DFT results

## tetragonal Ag4Ni4Bi (space group No. 139)
PET-OMat-S (machine-learned potential) results
VRH shear modulus G: 30.71 GPa
polycrystalline Young's modulus (Hill): 84.07 GPa
c11: 150.2 GPa
c12: 69.62 GPa
c13: 92.31 GPa
c33: 156.3 GPa

## In2AlGaSe6 (space group R3m), -1.5% uniaxial strain along [11-20]
r2SCAN+D3(BJ) results
electron effective mass m*: 0.16 m_e

## Mg2Nb2Sc (space group I4/mmm), on the lattice of Mg2Hf2Sc
SevenNet-0 (machine-learned potential) results
c44: 17.15 GPa
Poisson's ratio from the Hill-averaged bulk and shear moduli: 0.383
longitudinal wave velocity of the polycrystalline aggregate: 3.970 km s⁻¹
speed of sound (shear waves, polycrystal): 1.728 km s⁻¹
Debye temperature from elastic wave velocities: 205.2 K

## orthorhombic Ti2BN (space group No. 63), ε_[010] = +3%, uniaxial
AM05 results
calculated energy gap: 0.00 eV